YNiBi (No. 194) by DFT-HSE06 → bulk modulus 86 GPa
Ta3Sc2Zn (No. 123) by DFT-PBEsol → bulk modulus 131 GPa
CsKAuSb (No. 11) by DFT-PBEsol → bulk modulus 18 GPa
TaWNiCu (No. 47) by HSE12 → bulk modulus 230 GPa